Simulation summary

According to r2SCAN, the (101) surface of niobium oxide (Nb4O5) (space group P42/nmc, tetragonal) has a surface energy of 1.81 J/m2.

According to r2SCAN, NaCuSn2F10·2H2O (space group P1, triclinic) has a net magnetic moment of 0.00 μB/atom.

According to rev-vdW-DF2, rubidium potassium iodide (Rb2KI2) (space group P4/nmm, tetragonal) has a density of 2.80 g/cm³, an energy above competing phases of 32 meV/atom and a states at Fermi level of 0.23 per eV per atom.

According to HSE06, Sr4Sb2O9 (space group P21/c, monoclinic) has a computed band gap of 3.19 eV.

At the r2SCAN+rVV10 level, Ge2MoS7 (space group P21/m, monoclinic) shows a formation energy of -0.37 eV/atom.

At the PBEsol level, the (110) surface of Mo-Mn compound MoMn (space group Fd-3m, cubic) shows a surface energy of 2.96 J/m2.

According to r2SCAN, B2 PtSc (space group Pm-3m, cubic) has a net magnetic moment of 0.00 μB/atom.

According to r2SCAN+rVV10, TeSeO (space group P21, monoclinic) has a volume of 22.2 Å³/atom.